Calculated properties

GaPd2LaGe [P4/nmm]
functional: r2SCAN
interband imaginary permittivity ε″ at 3 eV: 6.6
interband imaginary permittivity ε″ at 5 eV: 7.4

Bi2Pd8Sb [Immm]
functional: r2SCAN
interband imaginary permittivity ε″ at 3 eV: 11
interband imaginary permittivity ε″ at 5 eV: 6.8

YPtZn3 [P21/m]
functional: r2SCAN
interband imaginary permittivity ε″ at 3 eV: 10
interband imaginary permittivity ε″ at 5 eV: 7.0

La2Ga2Sn [P4/mbm]
functional: r2SCAN
interband imaginary permittivity ε″ at 0.5 eV: 56
interband imaginary permittivity ε″ at 0.75 eV: 45
interband imaginary permittivity ε″ at 1 eV: 50
interband imaginary permittivity ε″ at 1.25 eV: 36
interband imaginary permittivity ε″ at 1.5 eV: 28
interband imaginary permittivity ε″ at 2 eV: 26